We ran r2SCAN with HSE06 band edges on a Ni dopant on a Ti site (Ni_Ti) in ordered PbZr0.5Ti0.5O3 (No. 160) (remark: a charge may not be stable; such peaks were too low in GaN; this method missed its lab check on levels) and found that its emission peak if radiative (electron capture at charge -1) is 1.76 eV.

When a Ru interstitial defect (Ru_i) in C-type dysprosium oxide is calculated with r2SCAN with HSE06 band edges (remark: a lower state may be missing; such peaks were too low in GaN), the emission peak if radiative (hole capture at charge +1) is 2.21 eV.

We ran r2SCAN with HSE06 band edges + a polaron self-interaction correction on an Er dopant on a Zr site (Er_Zr) in ordered Hf0.5Zr0.5O2 (No. 4) (an ordered alloy) (remark: a charge may not be stable; such peaks were too low in GaN; this method missed its lab check on levels) and found that its emission peak if radiative (electron capture at charge 0) is 3.91 eV.

When a Nb dopant on an Al site (Nb_Al) in CuAu-ordered Ga0.5Al0.5As (No. 115) (an ordered alloy) is calculated with r2SCAN with HSE06 band edges (remark: such peaks were too low in GaN), the emission peak if radiative (electron capture at charge +1) is 1.16 eV.

When a Ba dopant on an In site (Ba_In) in ordered In0.125Al0.875N (No. 8) (an ordered alloy) is calculated with r2SCAN with HSE06 band edges + a polaron self-interaction correction (remark: such peaks were too low in GaN; this method missed its lab check on levels), the emission peak if radiative (electron capture at charge 0) is 1.79 eV.

We ran r2SCAN with HSE06 band edges on interstitial Mo in Zn2SnO4 (P4122) (remark: a lower state may be missing; the guest may have taken a host atom's site; an unsure finite-size correction; such peaks were too low in GaN) and found that its emission peak if radiative (hole capture at charge +3) is 1.03 eV.

When an Au dopant on a Be site (Au_Be) in wurtzite beryllium oxide (No. 186) is calculated with r2SCAN with HSE06 band edges (remark: such peaks were too low in GaN; this method missed its lab check on levels), the emission peak if radiative (electron capture at charge 0) is 4.78 eV.

When a Ru dopant on a Ge site (Ru_Ge) in argutite (germanium dioxide) is calculated with r2SCAN with HSE06 band edges (remark: such peaks were too low in GaN), the emission peak if radiative (electron capture at charge +1) is 1.84 eV.

We ran r2SCAN+rVV10 with HSE06 band edges on interstitial P in galena (PbS) (Fm-3m) (remark: a lower state may be missing; such peaks were too low in GaN; this method missed its lab check on levels) and found that its emission peak if radiative (electron capture at charge 0) is 0.28 eV.

When a Na dopant on a Mg site (Na_Mg) in ordered Mg0.5Zn0.5O (No. 26) (an ordered alloy) is calculated with r2SCAN with HSE06 band edges + a polaron self-interaction correction (remark: such peaks were too low in GaN; this method missed its lab check on levels), the emission peak if radiative (electron capture at charge 0) is 1.99 eV.

We ran r2SCAN with HSE06 band edges on a Nb dopant on a Li site (Nb_Li) in LiNbO3-type lithium tantalate (remark: an unsure finite-size correction; such peaks were too low in GaN) and found that its emission peak if radiative (hole capture at charge +3) is 2.69 eV.

When Ca on Ga's site in alpha-Ga2O3 (R-3c) is calculated with r2SCAN with HSE06 band edges + a polaron self-interaction correction (remark: such peaks were too low in GaN; this method missed its lab check on levels), the emission peak if radiative (electron capture at charge 0) is 2.13 eV.